Computed values

Calculations on a sheet of Fe2PCl with HSE03 (remark: doubtful: this k-mesh is coarse for a metal) yield a work function of 5.44 eV. Calculations on the (10-10) surface of ReRu (R-3m) (6.3 Å film) with vdW-DF-C09 yield a calculated band gap of 0.00 eV. With PBEsol+D3, we obtain for a (101̄0) surface slab of AlAs (about 14 Å thick, with N for the outermost As) an ionization potential of 4.83 eV. Calculations on a (010)-oriented InGaAl₂Sb₄ surface (Cm, monoclinic) (4.4 Å film) with LAK yield an electron affinity of 3.59 eV.